{"formula": "cubic BaSnB12", "sg": "Fm-3m", "xc": "DFT (r2SCAN)", "number of 5p electrons per barium atom in filled states": 5.9, "occupied Ba 5p band center relative to the valence band maximum [eV]": -12.31, "number of 5s electrons per tin atom in filled states": 1.9, "occupied Sn 5s band center relative to the valence band maximum [eV]": -5.07, "number of 5p electrons per tin atom in filled states": 1.0, "occupied Sn 5p band center relative to the valence band maximum [eV]": -5.00}
{"formula": "tetragonal LaMgZr2", "sg": "P4mm", "xc": "DFT (r2SCAN)", "mean net atomic charge of La from Bader analysis [e]": 0.18, "mean net atomic charge of Mg from Bader analysis [e]": 0.47, "mean net atomic charge of Zr from Bader analysis [e]": -0.25}
{"formula": "rhombohedral HgMnI2", "sg": "R-3m", "xc": "hybrid DFT (HSE06)", "calculated direct band gap [eV]": 3.06, "calculated E_gap with SO coupling [eV]": 2.63}
{"formula": "cubic PuMgRuRh", "sg": "F-43m", "xc": "DFT (r2SCAN)", "real part of the relative permittivity at 633 nm": 1.3, "imaginary part of the dielectric function at 633 nm": 22}
{"formula": "BaNiCo2F8", "sg": "P-1", "xc": "r²SCAN+U", "net magnetic moment μ [μB per atom]": 0.00}
{"formula": "orthorhombic Y3Co3Al", "sg": "Cmcm", "xc": "DFT (r2SCAN)", "net magnetic moment μ [μB per atom]": 0.39}
{"formula": "orthorhombic CsCuPdF5", "sg": "Imma", "xc": "DFT (r2SCAN)", "energy above the convex hull [meV atom⁻¹]": 12, "cohesion energy [eV per atom]": 3.65, "calculated density [g/cm³]": 4.98}
{"formula": "monoclinic CsCuSeBr6", "sg": "C2", "xc": "r²SCAN+rVV10", "electron effective mass at 19° from [10−1] [m_e]": 2.4, "effective mass of electrons along the crystallographic b axis [m_e]": 8.8, "electron effective mass at 14° from [101] [m_e]": 13}
{"formula": "Sr3AtO7", "sg": "Cm", "xc": "DFT (r2SCAN)", "calculated direct band gap [eV]": 1.15, "calculated E_gap with SO coupling [eV]": 1.07}
{"formula": "La3Fe4CmO12", "sg": "Pm", "xc": "r²SCAN+U", "volume per atom [Å³ per atom]": 12.1}
{"formula": "SrBiMn2O6", "sg": "I4mm", "xc": "r²SCAN+U", "density of states at the Fermi energy including spin-orbit interaction [per eV per atom]": 0.10}
{"formula": "tetragonal La3In4Si", "sg": "I4/mcm", "xc": "DFT (r2SCAN)", "color coordinate L*": 76, "a*": -1, "b* value": -1, "C*": 1}
{"formula": "orthorhombic YHfPt", "sg": "Pnma", "xc": "DFT (r2SCAN)", "real part of the relative permittivity at 633 nm": 1.7, "imaginary part of the dielectric function at 633 nm": 17}
{"formula": "trigonal MnTi5S10", "sg": "P-3m1", "xc": "r²SCAN+rVV10", "mean Bader atomic volume of manganese [Å^3]": 10.4, "mean Bader atomic volume of titanium [Å^3]": 8.9, "mean Bader atomic volume of sulfur [Å^3]": 24.1}
{"formula": "monoclinic InRuO4", "sg": "P2/c", "xc": "r²SCAN shifted to the HSE06 gap", "n∞": 2.61, "electronic dielectric constant": 6.80, "n at 589 nm": 2.96, "long-wavelength birefringence": 0.150, "birefringence value (Δn) at λ = 589 nm": 0.209, "direct absorption edge (α = 1 μm⁻¹) [eV]": 2.30}
{"formula": "monoclinic C8H16CaO9P2", "sg": "C2/c", "xc": "r²SCAN+rVV10", "energy above the convex hull [meV atom⁻¹]": 79, "cohesion energy [eV per atom]": 4.70, "calculated density [g/cm³]": 1.72}